First-principles data

compound  space group  case  theory  remark  result
Co4GeSi3  R3  -0.5% biaxial strain in the (0001) plane  MACE-MPA-0 (machine-learned potential)  -  atomic volume 11.1 Å3/atom
TaBa₂ScO₆  Amm2, no. 38  -  MACE-MPA-0 (machine-learned potential)  without LO-TO splitting  highest phonon wavenumber at q = 0 (without LO–TO splitting) 735 cm⁻¹